* interface between Bi(0001) and BaSO4(001) (baryte structure): r²SCAN+rVV10 (remark: this method failed a lab check: a work of adhesion's change between two substrates) work of interfacial separation per unit area 0.23 J m-2, min(W_sep, 2γ_metal) 0.23 J m-2, equilibrium contact angle 104 deg
* interface between Ni(111) and Sr2TiO4(001) (K2NiF4 structure): r²SCAN+rVV10 (remark: this method failed a lab check: a work of adhesion's change between two substrates) work of interfacial separation per unit area 1.14 J m-2, min(W_sep, 2γ_metal) 1.14 J m-2, equilibrium contact angle 123 deg
* P3_121 Te(10-10) with an Imma MgB7(011) overlayer: r²SCAN+rVV10 interface separation energy 1.65 J m-2, shortest interatomic distance across the interface 2.24 Å, interfacial dipole shift 0.76 eV
* R-3m Bi2Te2S(0001) with a P4_2/nmc HfO2(101) overlayer: r²SCAN+rVV10 interface separation energy 0.39 J m-2, shortest interatomic distance across the interface 2.97 Å, interfacial dipole shift 0.29 eV
* Fm-3m YSe(100) on Cmmm Ta5B6(111): r²SCAN+rVV10 interface separation energy 2.30 J m-2, shortest interatomic distance across the interface 2.44 Å, work function of YSe minus that of Ta5B6 -1.82 eV
* P6/mmm YSi2(10-10) on I-42m Ag2ZnSnS4(110): r²SCAN+rVV10 (remark: this method failed a lab check: work of separation) interface separation energy 1.02 J m-2
* I4/mcm W2B(211) with a Pm-3m ThRh3(100) overlayer: r²SCAN+rVV10 interface separation energy 5.68 J m-2, shortest interatomic distance across the interface 2.09 Å, work function of ThRh3 minus that of W2B -0.06 eV
* Fddd TiSi2(111) on Cmcm MgTi2O5(001): r²SCAN+rVV10 (remark: this method failed a lab check: work of separation) interface separation energy 0.98 J m-2
* C2/c VS4(010) with a Pm-3m LaAlO3(110) overlayer: r²SCAN+rVV10 interface separation energy 0.36 J m-2, shortest interatomic distance across the interface 2.73 Å, interfacial dipole shift 0.31 eV
* R-3m CuGaO2(01-12) with a Pm-3m FeCo(110) overlayer: r²SCAN+rVV10 (remark: this method failed a lab check: work of separation) interface separation energy 1.74 J m-2
* Pnnm RuSb2(101) with an I4/mcm W5Si3(100) overlayer: r²SCAN+rVV10 (remark: this method failed a lab check: work of separation) interface separation energy 2.53 J m-2
* P6_3/mmc BN(0001) with a P-3m1 CaI2(0001) overlayer: r²SCAN+rVV10 interface separation energy 0.23 J m-2, shortest interatomic distance across the interface 3.62 Å, interfacial dipole shift 0.11 eV